Computed values

With r2SCAN+rVV10, we obtain for CrAs (chromium arsenide) [P6₃/mmc] a largest atomic moment of 2.80 μB, a magnetisation of 0.00 T, a size of the spin polarisation at Fermi level of 0.00 % and a lead of parallel spins over the best other order of -33 meV per magnetic atom. As measured, CrAs (MnP type, Pnma) has an ordered moment of 1.7 μB (for Cr). As measured, CrAs (zincblende, F-43m) has a saturation magnetisation of 0.704 T.

With r²SCAN, we obtain for BiI₃O₉ [P2₁/c] a calculated band gap of 3.4 eV.